Computed values

- BaMg2S3 (space group Cmc21): DFT (r2SCAN) theoretical density 2.85 g/cm^3, cohesion energy 4.24 eV/atom
- ScPd5H3 (space group Amm2): DFT-PBEsol V/N 10.9 A^3/atom
- monoclinic O$_{2}$Sr (space group C2/c): DFT (r2SCAN) formation energy from the elements -2.11 eV/atom [lab value: O2Sr (I4/mmm): formation enthalpy = -153.6 kcal/mol (298 K)]
- trigonal AsGa$_{3}$O$_{6}$ (space group P-3): r2SCAN+D4 (remark: without LO-TO splitting) highest phonon wavenumber at q = 0 (without LO–TO splitting) 780 cm^-1
- hexagonal ordered BSe$_{0.5}$S$_{0.5}$ (space group P6$_{3}$mc): r2SCAN+rVV10 V/N 15.1 A^3/atom
- tetragonal N$_{3}$Na (space group I4/mcm): r2SCAN, of the electrons alone, at long wavelengths index of refraction (n) 1.617, birefringence 0.282 [lab value: N3Na (R-3m): refractive index = 1.38 (in the basal plane), size of the birefringence = 0.36 (at 589 nm)]
- cubic AlCV$_{3}$ (space group Pm-3m), wavelength: 450, thickness: 10: PBEsol, from the optical spectrum plasma frequency ω$_{p}$ of the free electrons 3.20 eV
- orthorhombic BeGeN$_{2}$ (space group Cmmm): hybrid DFT (HSE06) total magnetic moment per atom 0.00 Bohr magnetons per atom